Simulation summary

r2SCAN+rVV10 gives Rb₂Y₂TeSe₃ (P3m1) a main component Vzz of the EFG tensor at Te of 3.24 ×10²¹ V/m² and an EFG asymmetry parameter η at the Te site of 0.00.
r2SCAN+U+rVV10 gives Na₂CuPdBr₆ (P2₁/c) a main component Vzz of the EFG tensor at Na of -0.24 ×10²¹ V/m², an EFG asymmetry parameter η at the Na site of 0.99, an abs(CQ) for Na of 0.602 MHz, a highest pure quadrupole resonance frequency of sodium of 0.347 MHz, a main component Vzz of the EFG tensor at Cu of -1.92 ×10²¹ V/m² and an EFG asymmetry parameter η at the Cu site of 0.31.
r2SCAN+rVV10 gives SrAl₂SiS₆ (C2/c) a main component Vzz of the EFG tensor at Sr of -5.47 ×10²¹ V/m², an EFG asymmetry parameter η at the Sr site of 0.12, an abs(CQ) for Sr of 40.3 MHz, a highest pure quadrupole resonance frequency of strontium of 6.71 MHz, a main component Vzz of the EFG tensor at Al of -1.71 ×10²¹ V/m² and an EFG asymmetry parameter η at the Al site of 0.19.
r2SCAN gives RaMg₂OsH₈ (P4₂/mmc) a main component Vzz of the EFG tensor at Ra of -20.9 ×10²¹ V/m², an EFG asymmetry parameter η at the Ra site of 0.10, a main component Vzz of the EFG tensor at Mg of 1.41 ×10²¹ V/m², an EFG asymmetry parameter η at the Mg site of 0.32, an abs(CQ) for Mg of 6.79 MHz and a highest pure quadrupole resonance frequency of magnesium of 2.00 MHz.
r2SCAN gives Ti₄Co₅Ni (P4/mmm) a main component Vzz of the EFG tensor at Ni of -5.33 ×10²¹ V/m², an EFG asymmetry parameter η at the Ni site of 0.00, an abs(CQ) for Ni of 20.9 MHz and a highest pure quadrupole resonance frequency of nickel of 10.4 MHz.
r2SCAN predicts that Sc6SiP2Te3 (C2/m) has a main component Vzz of the EFG tensor at Si of 0.20 ×10²¹ V/m², an EFG asymmetry parameter η at the Si site of 0.74, a main component Vzz of the EFG tensor at P of -0.12 ×10²¹ V/m² and an EFG asymmetry parameter η at the P site of 0.23.
r2SCAN gives Sr₂ZnMoN₄ (Pmmn) a main component Vzz of the EFG tensor at Sr of 10.3 ×10²¹ V/m², an EFG asymmetry parameter η at the Sr site of 0.68, an abs(CQ) for Sr of 76.1 MHz, a highest pure quadrupole resonance frequency of strontium of 12.2 MHz, a main component Vzz of the EFG tensor at Zn of -3.08 ×10²¹ V/m² and an EFG asymmetry parameter η at the Zn site of 0.70.
r2SCAN+rVV10 predicts that C₁₁H₈N₂OPbS (P1̄) has a main component Vzz of the EFG tensor at Pb of -25.6 ×10²¹ V/m², an EFG asymmetry parameter η at the Pb site of 0.08, a main component Vzz of the EFG tensor at O of 12.5 ×10²¹ V/m², an EFG asymmetry parameter η at the O site of 0.34, an abs(CQ) for O of 7.72 MHz and a highest pure quadrupole resonance frequency of oxygen of 2.27 MHz.
r2SCAN gives ZrGe₃ (Cmcm) a main component Vzz of the EFG tensor at Zr of -1.26 ×10²¹ V/m², an EFG asymmetry parameter η at the Zr site of 0.02, an abs(CQ) for Zr of 5.38 MHz and a highest pure quadrupole resonance frequency of zirconium of 1.61 MHz.
r2SCAN predicts that PdPt₅Zn₆ (P2/m) has a main component Vzz of the EFG tensor at Pd of 7.20 ×10²¹ V/m², an EFG asymmetry parameter η at the Pd site of 0.08, an abs(CQ) for Pd of 115 MHz and a highest pure quadrupole resonance frequency of palladium of 34.4 MHz.
r2SCAN+rVV10 predicts that C₂H₁₀MgN₈O₄ (P2₁/c) has a main component Vzz of the EFG tensor at Mg of -0.59 ×10²¹ V/m², an EFG asymmetry parameter η at the Mg site of 0.70, an abs(CQ) for Mg of 2.82 MHz, a highest pure quadrupole resonance frequency of magnesium of 0.785 MHz, a main component Vzz of the EFG tensor at C of -2.24 ×10²¹ V/m² and an EFG asymmetry parameter η at the C site of 0.78.
r2SCAN predicts that RbInH₂ (Pnma) has a main component Vzz of the EFG tensor at Rb of 3.07 ×10²¹ V/m², an EFG asymmetry parameter η at the Rb site of 0.14, an abs(CQ) for Rb of 9.90 MHz, a highest pure quadrupole resonance frequency of rubidium of 4.97 MHz, a main component Vzz of the EFG tensor at In of 7.35 ×10²¹ V/m² and an EFG asymmetry parameter η at the In site of 0.23.
r2SCAN gives PbLuCuSe₂S (Cmcm) a main component Vzz of the EFG tensor at Cu of 0.25 ×10²¹ V/m², an EFG asymmetry parameter η at the Cu site of 0.69, an abs(CQ) for Cu of 1.32 MHz, a highest pure quadrupole resonance frequency of copper of 0.710 MHz, a main component Vzz of the EFG tensor at Se of 5.38 ×10²¹ V/m² and an EFG asymmetry parameter η at the Se site of 0.80.
r2SCAN+rVV10 predicts that GaPBr (R-3m) has a main component Vzz of the EFG tensor at Ga of -2.35 ×10²¹ V/m², an EFG asymmetry parameter η at the Ga site of 0.00, an abs(CQ) for Ga of 9.72 MHz, a highest pure quadrupole resonance frequency of gallium of 4.86 MHz, a main component Vzz of the EFG tensor at P of 6.98 ×10²¹ V/m² and an EFG asymmetry parameter η at the P site of 0.00.
r2SCAN gives BaYInO₄ (P2₁/c) a main component Vzz of the EFG tensor at Ba of 13.3 ×10²¹ V/m², an EFG asymmetry parameter η at the Ba site of 0.15, an abs(CQ) for Ba of 76.1 MHz, a highest pure quadrupole resonance frequency of barium of 38.2 MHz, a main component Vzz of the EFG tensor at Y of 7.11 ×10²¹ V/m² and an EFG asymmetry parameter η at the Y site of 0.49.
r2SCAN predicts that Ti₂MnPdSb₂ (R3m) has a main component Vzz of the EFG tensor at Mn of 0.28 ×10²¹ V/m², an EFG asymmetry parameter η at the Mn site of 0.00, an abs(CQ) for Mn of 2.25 MHz, a highest pure quadrupole resonance frequency of manganese of 0.676 MHz, a main component Vzz of the EFG tensor at Pd of -2.18 ×10²¹ V/m² and an EFG asymmetry parameter η at the Pd site of 0.00.
r2SCAN+rVV10 predicts that RbPbNbS₄ (P2₁/m) has a main component Vzz of the EFG tensor at Nb of -3.49 ×10²¹ V/m², an EFG asymmetry parameter η at the Nb site of 0.50, an abs(CQ) for Nb of 27.0 MHz and a highest pure quadrupole resonance frequency of niobium of 4.40 MHz.
r2SCAN predicts that TiP-type HfAs has a main component Vzz of the EFG tensor at Hf of -8.20 ×10²¹ V/m², an EFG asymmetry parameter η at the Hf site of 0.00, an abs(CQ) for Hf of 668 MHz and a highest pure quadrupole resonance frequency of hafnium of 143 MHz.
r2SCAN predicts that Ba₃Mg (Cmcm) has a main component Vzz of the EFG tensor at Mg of 0.30 ×10²¹ V/m², an EFG asymmetry parameter η at the Mg site of 0.69, an abs(CQ) for Mg of 1.42 MHz and a highest pure quadrupole resonance frequency of magnesium of 0.396 MHz.
r2SCAN+rVV10 predicts that C11H15ClN2O3S (P-1) has a main component Vzz of the EFG tensor at S of 2.40 ×10²¹ V/m², an EFG asymmetry parameter η at the S site of 0.32, an abs(CQ) for S of 4.03 MHz, a highest pure quadrupole resonance frequency of sulfur of 2.05 MHz, a main component Vzz of the EFG tensor at Cl of 33.6 ×10²¹ V/m² and an EFG asymmetry parameter η at the Cl site of 0.02.
r2SCAN predicts that YbAg₂Se₂ (P3̄m1) has a main component Vzz of the EFG tensor at Ag of -0.75 ×10²¹ V/m², an EFG asymmetry parameter η at the Ag site of 0.00, a main component Vzz of the EFG tensor at Se of 5.51 ×10²¹ V/m² and an EFG asymmetry parameter η at the Se site of 0.00.
r2SCAN gives potassium aluminum molybdate (P3̄m1) a main component Vzz of the EFG tensor at K of -2.63 ×10²¹ V/m², an EFG asymmetry parameter η at the K site of 0.00, an abs(CQ) for K of 3.83 MHz, a highest pure quadrupole resonance frequency of potassium of 1.91 MHz, a main component Vzz of the EFG tensor at Al of -0.118 ×10²¹ V/m² and an EFG asymmetry parameter η at the Al site of 0.00.
r2SCAN predicts that Pt₇Al₂Sn (I4/mmm) has a main component Vzz of the EFG tensor at Al of 0.16 ×10²¹ V/m², an EFG asymmetry parameter η at the Al site of 0.00, an abs(CQ) for Al of 0.572 MHz, a highest pure quadrupole resonance frequency of aluminum of 0.172 MHz, a main component Vzz of the EFG tensor at Sn of -0.78 ×10²¹ V/m² and an EFG asymmetry parameter η at the Sn site of 0.00.
r2SCAN gives CaAg₂Sn₂ (C2/m) a main component Vzz of the EFG tensor at Ca of 0.89 ×10²¹ V/m², an EFG asymmetry parameter η at the Ca site of 0.01, an abs(CQ) for Ca of 0.883 MHz, a highest pure quadrupole resonance frequency of calcium of 0.189 MHz, a main component Vzz of the EFG tensor at Ag of -1.20 ×10²¹ V/m² and an EFG asymmetry parameter η at the Ag site of 0.02.